DFT results

Within mBEEF, Y$_{2}$Ge$_{2}$O$_{7}$ (No. 12) is found to have a formation energy from the elements of -2.94 eV atom⁻¹.

Within SevenNet-0 (machine-learned potential), InBiO$_{2}$ (No. 194) is found to have a formation energy from the elements of -1.22 eV atom⁻¹.

Within vdW-DF3-opt1, KNa$_{3}$C$_{4}$N$_{4}$ (No. 42) is found to have a formation energy from the elements of -0.27 eV atom⁻¹.

CsPbSe$_{3}$ (No. 2) was studied in rSCAN (remark: doubtful: it includes the strain energy of another functional's geometry), where its formation energy from the elements equals -0.65 eV atom⁻¹.

RuNiCu (No. 107) was studied in SevenNet-0 (machine-learned potential), where its formation energy from the elements equals 0.13 eV atom⁻¹.

MgCuNi$_{2}$C (No. 123) was studied in r2SCAN, where its formation energy from the elements equals -0.03 eV atom⁻¹.

Zr$_{4}$NiCu (No. 97) was studied in r2SCAN, where its formation energy from the elements equals -0.21 eV atom⁻¹.

Ga3BiSeTe5 (Cm) was studied in r2SCAN+SOC (remark: doubtful: it includes the strain energy of another functional's geometry), where its formation energy from the elements equals -0.28 eV atom⁻¹.